a free-standing (110) film of 6 cation layers cut from tetragonal (P42/nmc) HfO2, indexed on a 3.6 × 3.6 × 5.2 Å cell, at -1.5% biaxial strain, bare; HSE06 on r²SCAN+rVV10 geometries (remark: not checked against measurements; it may have no barrier to the lower form; only metastable; the k-mesh can miss a band edge); ionisation energy I (mean of top and bottom faces): 8.46 eV; depth of the conduction band minimum below the vacuum level, averaged over both faces: 3.24 eV; calculated VBM–CBM gap (counting any surface states): 5.22 eV
t-ZrO2 (001) slab in vacuum (P42/nmc, 6 cation layers), indexed on a 3.6 × 3.6 × 5.2 Å cell, with 2 × (O added as a peroxide) on each face per 26 Å² cell; one-shot HSE06 on r²SCAN+rVV10 orbitals and geometries (remark: this method missed its lab check; the k-mesh can miss a band edge); mean bulk-based ionization potential (IP) of the top and bottom surfaces: 9.06 eV
free-standing (010) slab of monoclinic (P21/c) Hf0.5Zr0.5O2 with 2 cation layers, Hf and Zr in alternate planes, bare; r²SCAN+rVV10 (remark: the same calculation in HSE06 missed its lab check; it may have no barrier to the lower form; only metastable; the k-mesh can miss a band edge); E_vac − E_VBM(bulk) on the side with the higher vacuum level: 7.71 eV; IP (bulk VBM, lower-vacuum-level side): 7.46 eV